[ωB97M-V//ωB97X-D3(BJ)] bond cleavage in gaseous GaCl2(NSi2H6)⁻ yielding GaCl(NSi2H6)⁻ and a neutral Cl atom (remark: not checked against measurements): dissociation energy at 0 K = 3.00 eV
[rev-vdW-DF2] fully strained (unrelaxed in-plane) epitaxial Os layer on V(110) (remark: the same calculation in r2SCAN+rVV10 missed its lab check on wetting): per-atom energy of deposited monolayer 1 relative to the unstrained bulk metal (negative if the film wets the substrate) = -0.11 eV, energy cost per atom of growing monolayer 2 from strain-free bulk metal = 0.82 eV, energy cost per atom of growing monolayer 3 from strain-free bulk metal = 0.48 eV, surface energy change Δγ at 1 ML, with the film metal referenced to its bulk = -0.29 J m⁻², Eb per atom at 1 ML vs. free atoms (positive = bound) = 8.83 eV, ΔE_bury per atom (first ML beneath one substrate layer) = 0.06 eV
[harmonic transition-state theory on RPBE//rev-vdW-DF2] CNH* dissociation into NH* and C* on the Si-terminated Mo3Si(110) surface: log10 of the forward rate constant in s⁻¹ at 200 °C = -5.6, log10 of the forward rate constant in s⁻¹ at 300 °C = -2.7, log10 of the forward rate constant in s⁻¹ at 400 °C = -0.7, log10 kb (s⁻¹ per site, unit coverages) at 300 °C = 2.0
[r2SCAN+rVV10] bare Cu(111), Zn atom (bonded to 2 Cl, and to 3 Cu of the surface) of intact adsorbed ZnCl2, coverage 1.14 per nm² (remark: at best metastable, as a reacted form is lower): bond distance R(Zn–Cl) = 2.30 Å, shortest Zn–Cu bond length to the surface = 2.43 Å, distance from Zn to the farthest surface Cu atom bonded to it = 2.48 Å, vertical offset Δz from the highest non-H atom of the pre-adsorption surface = 1.9 Å
[CCSD(T)//PBE0-D3(BJ)] the gas-phase reaction SiH3(NMe2) → SiH4 + MeN=CH2 (remark: not checked against measurements): ΔH_rxn at 298 K = 131.5 kJ/mol
[r2SCAN+rVV10] Al2O3 in the amorphous state, reaction Al-O + H2S → Al-SH + H-O of one molecule with one Al-O bond, at the bond with the most stable TS found (remark: barely checked against measurements; a learned potential made the glass; probably about 0.2 eV too low, to judge by coupled cluster on molecules; the search is unsure in glasses with a metal; the molecule may have easier ways to react; the attacked bond doesn't fully break; a higher saddle may lie on the way): energy barrier relative to the most stable pre-reaction complex at the bond = 0.32 eV
[PBEsol on r2SCAN+rVV10 geometries] a shorted capacitor of polar (Pca21) Hf0.5Zr0.5O2 (001) between Mo(110) electrodes, 8 cation planes thick, ordered alloy, bcc Mo strained to fit the film, abrupt single-domain model, polarization counted from cubic fluorite, with 1/2 F added for each outermost cation at its top interface, polarized toward the top interface (remark: not checked against measurements; includes any change in the interface's reconstruction): energy change from the stoichiometric interface (relative to F2 at 0 K, uncorrected) = -4.04 eV per F added
[HSE] O vacancy near the amorphous Al2O3/amorphous InGaZn4O7 interface, layer: amorphous Al2O3, distance from interface 1: 0.1 Å, bonded atoms: 2 Al + 2 Zn (remark: one site in one model; one charge is only metastable; a nearby site is lower; a lower state of another sort isn't counted; not converged with the cell's size; a lower structure may be missing; this method missed its lab check; includes rebonding): E − EV of amorphous InGaZn4O7 for the vertical +1 → +2 transition = 1.26 eV, reorganisation energy released in charge state +2 after vertical charge transition from +1 = 2.01 eV, offset ΔQ of the potential energy minima in the configuration coordinate diagram, +2/+1 = 12.1 amu^½ Å